First-principles data

We ran r²SCAN on Ge3 Si1 Sn4 (P3m1, trigonal) and found that its formation energy is 0.06 eV per atom.
When Hf2 Nb1 S3 Te3 (P3m1, trigonal) is calculated with v2-sregTM, the density of states within about 0.4 eV of the Fermi level is 0.424 states/eV per atom.
We ran PBEsol on Ge3 Si1 Ti1 W1 (C2, monoclinic) and found that its density of states within about 0.4 eV of the Fermi level is 0.427 states/eV per atom.
We ran PBEsol on the Cs1 F6 Hg1 Na1 (11-20) surface (P312, trigonal) (11.8 Å film) (remark: doubtful: the gap is so narrow that the bands may be crossed or inverted) and found that its theoretical smallest direct gap is 0.145 eV.